crystal & symmetry & theory & valence-band spin-splitting energy [meV] & valence-band spin-splitting strength αv [eV Å] & spin-splitting energy ΔE (CB) [meV] & conduction-band spin-splitting coefficient α [eV Å] \\
\hline
orthorhombic InB3O6 & Ibam & r2SCAN+SOC & 0.00 & 0.00 & 0.00 & 0.00 \\
monoclinic Ca6Bi3P & P21/c & r2SCAN+SOC & 0.00 & 0.00 & 0.00 & 0.00 \\
orthorhombic Sr7ZrN6 & Pbcn & r2SCAN+SOC & 0.00 & 0.00 & 0.00 & 0.00 \\
triclinic C15H12N4OS & P-1 & r2SCAN+SOC & 0.00 & 0.00 & 0.00 & 0.00 \\